{"compound": "aqueous conversion of [Ru(P2O7)(H2O)4]⁻ (octahedral, doublet, ligand bound by 2 phosphoryl O) to [Ru(HP2O7)(OH)(H2O)3]⁻ (octahedral, doublet, ligand bound by 2 phosphoryl O, protonated at phosphoryl O)", "system": "balanced by liquid water; ligand, in any protonation state: pyrophosphate", "method": "ωB97M-V/SMD//B3LYP-D4 with 12 explicit outer waters and a learned potential's vibrations", "remark": "not checked against measurements; unsure by about 10 kJ/mol", "standard Gibbs energy change at 25 °C [kJ/mol]": 25.0}
{"compound": "aqueous conversion of [In(C3H5O3)(H2O)4]²⁺ (octahedral, singlet, ligand bound by 1 alcohol OH and 1 carboxyl O, protonated at coordinated alcohol O) to [In(C3H5O3)(H2O)6]²⁺ (capped trigonal prismatic, singlet, ligand bound by 1 carboxyl O, protonated at alcohol O)", "system": "balanced by liquid water; ligand, in any protonation state: L-lactate", "method": "ωB97M-V/SMD//B3LYP-D4 with no outer waters", "remark": "not checked against measurements", "standard Gibbs energy change at 25 °C [kJ/mol]": 30.4}